DFT results

crystal & case & theory & remark & enthalpy relative to the separated reactants at 298 K [kJ mol⁻¹] \\
\hline
post-reaction complex in the gas-phase reaction of HfI$_4$ with SiCl(OSiH$_3$)$_3$ to give HfClI$_3$ and SiI(OSiH$_3$)$_3$ & singlet; second reactant: a molecular model of a chloride; surface modeled: silica & PW6B95-D3(BJ)//ωB97X-D3(BJ) & not checked against measurements & -46.7 \\